DFT results

Within r²SCAN+rVV10, C12H12Cl4N2Pd (P-1, #2) is found to have a N 2p electron count per atom (filled states) of 3.0, an occupied N 2p band centre relative to the VBM of -6.84 eV, a H 1s electron count per atom (filled states) of 0.6, an occupied H 1s band centre relative to the VBM of -6.56 eV, a Pd 4d electron count per atom (filled states) of 8.7 and an occupied Pd 4d band centre relative to the VBM of -1.48 eV.
Within r2SCAN, strontium vanadate chlorapatite (V3Sr5O12Cl) is found to have a mean net atomic charge of Sr from Bader analysis of 1.67 e, a mean net atomic charge of V from Bader analysis of 2.23 e, a mean net atomic charge of O from Bader analysis of -1.18 e and a mean net atomic charge of Cl from Bader analysis of -0.83 e.
Within r2SCAN, Ba8Au2S (C2/m) is found to have an average volume per atom of 51 Å3/atom.
MoPr2Te4O14 (P-1, #2) was studied in r2SCAN, where its mh* along a equals 1.1 m_0, its hole effective mass at 16° from the normal to the ac plane equals 11 m_0 and its hole effective mass at 17° from the c* axis equals 20 m_0.
Within r2SCAN, ordered SrIn0.8Ga0.2 (P4/mmm, #123) is found to have a N(EF) of 0.51 per eV per atom.
RuU3Cs2O12 (R-3m, #166) was studied in HSE06, where its calculated direct gap Eg^dir equals 1.91 eV.
Within r²SCAN+rVV10, C9H4N3OSTl (P21/c, #14) is found to have a density of states effective mass for electrons of 4.2 m_0, an effective density of states for electrons at T = 300 K of 2.1e+20 cm⁻³, an energy distance from the lowest conduction band to the next of 0.00 eV, an effective mass (holes) of 17 m_0, a hole DOS effective mass of 11 m_0 and a hole effective density of states (Nv) at 300 K of 8.7e+20 cm⁻³.
Within r²SCAN+U, K3Na3CoF8 (R-3m) is found to have a magnetic polarization J of 0.15 T.